HSE06 hybrid DFT run on baddeleyite-type HfO2, substitutional Lu impurity at the Hf site adjacent to a substitutional Al impurity at the Hf site, charge -1, spin 1/2, about C1 symmetry, nucleus: O with 1 Al at 1.89 Å, 1 Hf at 2.14 Å and 1 Lu at 2.57 Å, with the most spin (remark: this charge is never the stable one) finished: ¹⁷O isotropic hyperfine coupling constant = -55.5 MHz, ¹⁷O dipolar hyperfine coupling T (A∥ = a_iso + 2T) = -88.5 MHz, CQ(¹⁷O) = -9.67 MHz, asymmetry parameter of the electric-field-gradient (EFG) tensor = 0.63, net unpaired spin inside the atomic Voronoi polyhedron = 0.564 electrons, site-projected net spin of s character (PAW sphere) = 0.011 electrons